We ran GGA-PBEsol on Hf<sub>4</sub>Ir<sub>4</sub>Co<sub>2</sub>Ni<sub>2</sub>Al<sub>3</sub>Ga in Fmm2 and found that its Ga–neighbour distance averaged over the 8 closest atoms is 2.689 angstrom.

We ran r²SCAN on Si substituting for Ga (site 1 of 4) in In2Ga4As5Sb in Pm (1 in 8) (remark: doubtful) and found that its substitution energy is 1.45 eV.